PBEsol predicts that the (010) facet of Sr₂Ag₂ZrS₅ (space group #12) (d_slab = 3.9 Å) has an electron affinity of 3.1 eV. r2SCAN+SOC predicts that Mg₄GaSn₃ (space group #123) (remark: doubtful) has a density of states within about 0.4 eV of the Fermi level of 0.414 states/eV per atom. MACE-MPA-0 (machine-learned potential) gives a neutral Ga-on-Pt antisite defect (Ga_Pt) (site 1 of 4) in Ca₂Pt₇GaP₃ (space group #119) (supercell size: 26 atoms, reference: pure elements) a formation energy of 0.7 eV. optB86b-vdW predicts that a neutral Te-on-Sn antisite defect (Te_Sn) in SnGeTe₃ (space group #162) (30-atom supercell) has a density of states within about 0.4 eV of the Fermi level of 0.308 states/eV per atom.